crystal & space group & method & result & experiment \\
\hline
S11Sc7Zr2 & P-1, triclinic & r²SCAN & formation energy -2.11 eV/atom & - \\
Li6Mn2N2OS & P4bm, tetragonal & HSE06 & computed least direct gap 2.12 eV & - \\
Br3I6Rb3Sb2 & P-3m1, trigonal & HSE06 & computed band gap 1.90 eV & - \\
MnSi & P2_1/c, monoclinic & r²SCAN & density 5.88 g/cm³; energy above competing phases 92 meV/atom; cohesive energy 4.19 eV/atom; states at Fermi level 0.46 per eV per atom & MnSi (P213): density = 5.9 g/cm³ (288 K) \\